{"compound": "BF₃ adsorbate on a clean GaN(101̄0) substrate", "system": "coverage 1.01 × 10¹⁴ cm⁻², molecular state", "method": "r2SCAN+rVV10", "remark": "partly dissociated, with a bond stretched by over 18%", "shortest bond length between an F atom of the adsorbate and an Ga atom of the surface [Å]": 1.97, "shortest bond length between an B atom of the adsorbate and an N atom of the surface [Å]": 1.55, "largest Δr(B–F) upon adsorption [Å]": 0.254}